CoOF → CoO + F (gas phase) was studied in CCSD(T)//ωB97X-D3(BJ) (remark: not checked against measurements; some of this molecule's thresholds have a large triples correction), where its BDE at 0 K equals 5.07 eV.
monoclinic Hf0.5Zr0.5O2 of space group P21/c doped with Y (6.25% of cation sites) and Ti (3.12% of cation sites), compensated by vacancies on 1.56% of O sites (stress-free, one quasi-random Zr15Hf14Y2TiO63 cell) was studied in r2SCAN+rVV10, where its density ρ equals 7.584 g/cm^3 and its effective polar phonon wavenumber equals 343 cm⁻¹.